First-principles data

Task: estimate the learned potential, on a structure that it relaxed and DFT didn't result for the (001) surface of BaNi$_2$Si$_2$ (No. 63).
Answer: CO adsorption energy E$_{ads}$ by machine-learned force field (MLFF-optimised geometry, not re-optimised with DFT) -0.49 eV